With HSE, we obtain for SrZrSO₆ (No. 149) a calculated energy band gap of 4.03 eV.
Calculations on Ta₃Mo₃Al₂C₄ (No. 156) with HSE yield a calculated energy band gap of 0.00 eV.
With HSE, we obtain for Ag₂ZnGeS₂Se₂ (No. 42) a calculated energy band gap of 1.11 eV.
Calculations on I8BrCl3 (P1) (-0.75% biaxial strain in the (100) plane) with r²SCAN+D4 yield a calculated energy band gap of 1.63 eV.
With rev-vdW-DF2, we obtain for Sc₃Cu₂Zn₃ (No. 189) a calculated energy band gap of 0.00 eV.
Calculations on Na₄GaI₂Cl₃ (No. 8) with WC yield a calculated energy band gap of 3.27 eV.
Calculations on LiScCl₄ (No. 10) with r²SCAN+D3(BJ) yield a calculated energy band gap of 3.37 eV.
With HSE, we obtain for K₂GeAs₂ (No. 72) a calculated energy band gap of 1.59 eV.
Calculations on Ta₂B (No. 160) with rev-vdW-DF2 yield a calculated energy band gap of 0.00 eV. When Ta2B (C16 (Al2Cu type), I4/mcm) is measured, the band gap is 0 eV (a metal, no gap).
Calculations on BaAuCuGe₂ (No. 119) with HSE yield a calculated energy band gap of 0.00 eV.
Calculations on Sr₂GaSn (No. 38) with GGA-PBEsol yield a calculated energy band gap of 0.00 eV.
With HSE, we obtain for MgZn₅Te₆ (No. 156) ((101̄0) in-plane biaxial strain of -0.8%) a calculated energy band gap of 2.28 eV.